First-principles data

Within r2SCAN+rVV10, cubic ZrO2 (111) covered by cubic SrTl (111) (remark: this method failed a lab check: work of separation) is found to have a work of separation of 0.76 J/m².
Within r2SCAN+rVV10 with HSE06 band edges, an orthorhombic Zn2SnO4 (011) [spinel (111)]/hexagonal K3As (10-10) stack is found to have a valence offset (film less substrate) of -2.89 eV and a conduction offset (film less substrate) of -0.80 eV.
amorphous HfSiO4 with a crystalline NbVN2 metal gate, with 4.5 interfacial O atoms per nm² was studied in r2SCAN with HSE06 band edges (remark: a learned potential made the glass; doubtful), where its hole barrier equals 3.145 eV.
I-42d CdSnAs2(110) on F-43m CuI(110) was studied in r2SCAN+rVV10, where its work of separation equals 0.84 J/m², its shortest distance across equals 2.30 Å and its interface dipole equals 0.02 eV.
Ti dopant on the interfacial Co site of the CoSi2(001)/Si(001) contact, sevenfold interface structure (1.69 x 10^14 cm^-2) was studied in DFT-r2SCAN (remark: another sort of site lies lower; the contact is strongly strained; a lone dopant may differ; an idealized interface; this method failed its lab check), where its energy relative to the main interface site (as an interstitial, in the interior of Si) equals 1.61 eV, its energy relative to the main interface site (as an interstitial, in the interface) equals -1.52 eV, its energy relative to the main interface site (in place of Co, in the first atomic layer of CoSi2) equals 0.00 eV, its energy relative to the main interface site (in place of Co, in the third atomic layer of CoSi2) equals 0.33 eV, its energy relative to the main interface site (in place of Co, in the interior of CoSi2) equals 0.83 eV and its energy relative to the main interface site (as an interstitial, in the interior of CoSi2) equals -1.17 eV.
I4/mmm WSi2(001) on Fm-3m CaTe(100) was studied in r2SCAN+rVV10, where its shortest distance across equals 2.86 Å and its interface dipole equals 1.57 eV.
Within r2SCAN with HSE06 band edges, the 6H-SiC (0001)–Zr5Si3 interface (remark: this method failed its lab check) is found to have an electron barrier of 0.74 eV and a hole barrier of 2.17 eV.
Within r2SCAN+rVV10, orthorhombic Sr2GeSe4 (100) covered by trigonal Te (10-10) is found to have a work of separation of 0.40 J/m², a shortest distance across of 3.33 Å and an interface dipole of 0.49 eV.
Within r2SCAN+rVV10 with HSE06 band edges, cubic Ti3AlN (111) on rhombohedral La2GeI2 (0001) (remark: this method failed a lab check: a barrier's change between two metals on one substrate) is found to have an electron barrier of -0.11 eV and a hole barrier of 0.74 eV.
rhombohedral BiI3 (01-12) covered by tetragonal BaSrTi2O6 (110) [perovskite (100)] was studied in r2SCAN+rVV10, where its work of separation equals 0.47 J/m², its shortest distance across equals 2.42 Å and its interface dipole equals -0.93 eV.
Within r2SCAN+rVV10 with HSE06 band edges, a Cu3Au (111)/MgO (110) stack is found to have an electron barrier of 3.19 eV.
Within r2SCAN+rVV10, an Ir (001)/YF3 (001) stack (remark: this method failed a lab check: a work of adhesion's change between two substrates) is found to have a work of separation of 0.88 J/m², a work of adhesion (at most twice the metal's surface energy) of 0.88 J/m² and a contact angle of 139 degrees.
a cubic Ge (111)/tetragonal LuPO4 (100) stack was studied in r2SCAN+rVV10 with HSE06 band edges, where its valence offset (film less substrate) equals 4.06 eV and its conduction offset (film less substrate) equals -3.56 eV.
Within r2SCAN+rVV10, cubic Au (100) covered by orthorhombic SrZrO3 (010) (remark: it rests on a soft mode; this method missed its lab check) is found to have a static permittivity of the film along the normal of 34.4.
Within r2SCAN+rVV10, cubic BN (110) covered by orthorhombic Ti3B4 (001) is found to have a shortest distance across of 2.01 Å and an interface dipole of -0.71 eV.
Within r2SCAN with HSE06 band edges, the SiGe (100)–Nb5Sb4 interface (remark: this method failed its lab check) is found to have an electron barrier of 0.60 eV and a hole barrier of 0.43 eV.
a vertical MoSSe/PtSeTe heterostructure of monolayers was studied in r2SCAN+rVV10, where its binding energy equals 15.90 meV/Å², its spacing equals 3.675 Å and its interface dipole equals 0.051 eV.
Pm-3m HfRu(110) on Pmc21 AlGaN2(100) [wurtzite (11-20)] was studied in r2SCAN+rVV10 with HSE06 band edges (remark: this method failed a lab check: a barrier's change between two metals on one substrate), where its electron barrier equals 1.87 eV and its hole barrier equals 2.52 eV.
cubic YZn (100) covered by cubic Nb3Sn (100) was studied in r2SCAN+rVV10, where its work of separation equals 3.01 J/m², its shortest distance across equals 2.51 Å and its contact potential equals -0.67 eV.
Within DFT-r2SCAN, tellurium replacing silicon at the interface between NiSi2(110) and Si(110) (1.59 x 10^14 cm^-2) (remark: an idealized interface; this method failed its lab check) is found to have a segregation energy (from the interior of Si) of -1.14 eV, a segregation energy (from the interior of NiSi2) of -1.68 eV, a partition energy (inside NiSi2 less inside Si) of 0.53 eV and a shift of the electron barrier (doped less clean) of -0.14 eV.
Within r2SCAN+rVV10, Cr(110) on ThO2(111) (fluorite structure) (remark: this method failed a lab check: a work of adhesion's change between two substrates) is found to have a work of separation of 1.71 J/m², a work of adhesion (at most twice the metal's surface energy) of 1.71 J/m² and a contact angle of 117 degrees.
Within r2SCAN with HSE06 band edges, YH2 on c-BN(001) (remark: this method failed its lab check) is found to have an electron barrier of 2.36 eV and a hole barrier of 3.42 eV.
Within r2SCAN+rVV10, cubic ScF3 (100) covered by orthorhombic Nb2C (011) is found to have a shortest distance across of 2.20 Å and an interface dipole of -1.09 eV.
Within r2SCAN+rVV10, P63/mmc Ti2AlC(0001) on Fm-3m Be2C(111) (remark: this method failed a lab check: work of separation) is found to have a work of separation of 3.66 J/m².
P-4m2 Ga2AsP(001) [zincblende (100)] on P4/nmm BiOCl(001) was studied in r2SCAN+rVV10 with HSE06 band edges, where its valence offset (film less substrate) equals 3.31 eV.
cubic Nb3Sn (111) on cubic CeO2 (111) was studied in r2SCAN+rVV10 with HSE06 band edges (remark: this method failed a lab check: a barrier's change between two metals on one substrate), where its electron barrier equals 0.70 eV and its hole barrier equals 2.77 eV.
Within r2SCAN+rVV10, rhombohedral MgB9N (0001) covered by cubic LaRh2 (111) (remark: this method failed a lab check: work of separation) is found to have a work of separation of 3.48 J/m².
Within r2SCAN+rVV10, R-3c TeO3(01-12) on P42/nmc HfO2(001) is found to have a work of separation of 2.62 J/m², a shortest distance across of 1.91 Å and an interface dipole of 1.35 eV.
Within DFT-r2SCAN, amorphous Al2O3 with a crystalline Zn metal gate (remark: a learned potential made the glass) is found to have a work function of the parted electrode of 4.352 eV and a unrelaxed work of separation of 0.693 J/m².
a Fe (110)/N-ended MoN (11−20) stack was studied in r2SCAN+rVV10, where its work of separation equals 2.80 J/m², its work of adhesion (at most twice the metal's surface energy) equals 2.80 J/m², its contact angle equals 91 degrees and its spacing equals 0.91 Å.
Within r2SCAN+rVV10 with HSE06 band edges, a Fe (110)/NaF (110) stack is found to have an electron barrier of 2.77 eV.
Within a dielectric-dependent hybrid with spin–orbit coupling, the junction between β-(AlxGa1−x)2O3 (x = 0.125) and β-AlGaO3 (substrate: β-Ga2O3(010)) is found to have an electron barrier from the first layer into the second of 0.825 eV, a calculated first layer's gap of 5.240 eV and a calculated second layer's gap of 6.116 eV.